DFT results

tetragonal Mn2FeH2 [I4/mmm] by DFT (r2SCAN) => magnetic moment per atom 0.00 μB per atom
tetragonal NbZnAl2 [I4/mmm] by DFT (r2SCAN) => magnetic moment per atom 0.00 μB per atom
tetragonal SrTlIn2 [P4/mmm] by r2SCAN+rVV10 => magnetic moment per atom 0.00 μB per atom
Cs2BaCdSb2 [Pmc21] by r2SCAN+rVV10 => magnetic moment per atom 0.00 μB per atom
perovskite CaZrS3 [Pnma] by r2SCAN+rVV10 => magnetic moment per atom 0.00 μB per atom
hexagonal LiZnAl3As4 [P6_3mc] by HSE06+D3 => magnetic moment per atom 0.00 μB per atom
monoclinic AgGaSiSe4 [Pc] by DFT (r2SCAN) => magnetic moment per atom 0.00 μB per atom
wurtzite-stannite Cu2ZnSiSe4 by DFT (r2SCAN) => magnetic moment per atom 0.00 μB per atom
tetradymite-type Bi2TeSe2 [R-3m] by DFT (PBE) => magnetic moment per atom 0.00 μB per atom
NiP8 [Cm] by r2SCAN+rVV10 => magnetic moment per atom 0.00 μB per atom
rhombohedral AsTeI [R3m] by r2SCAN+rVV10 => magnetic moment per atom 0.00 μB per atom
hexagonal Zr2SnN [P6_3/mmc] by r2SCAN+rVV10 => magnetic moment per atom 0.00 μB per atom